Calculated properties

Crystal & Symmetry & Functional & Remark & Enthalpy of formation [eV per atom] \\
\hline
hafnium zirconium tantalum nitride (Hf$_{3}$Zr$_{2}$TaN$_{6}$) & P3m1 & rSCAN & doubtful: it includes the strain energy of another functional's geometry & -1.84 \\